First-principles data

1. RuCoGa<sub>2</sub> (P4/mmm): PBEsol room-temperature resistivity 6 μΩ cm
2. Ti<sub>4</sub>InSiN<sub>2</sub> (P-6m2): PBEsol room-temperature resistivity 32 μΩ cm
3. Sc<sub>2</sub>Cu<sub>2</sub>GeSn (P3m1): r2SCAN (remark: doubtful) room-temperature resistivity 25 μΩ cm
4. W<sub>2</sub>Mo<sub>2</sub>Ge<sub>3</sub>Si<sub>5</sub> (P4mm): r2SCAN room-temperature resistivity 17 μΩ cm
5. TiZrC (P3m1): r2SCAN room-temperature resistivity 27 μΩ cm
6. LaGaAl<sub>3</sub> (I4mm): PBEsol room-temperature resistivity 18 μΩ cm
7. ZrNi<sub>4</sub>Ag (F-43m), +1.2% biaxial strain in the (001) plane: PBEsol room-temperature resistivity 14 μΩ cm
8. BaCuSn (P-6m2): PBEsol room-temperature resistivity 40 μΩ cm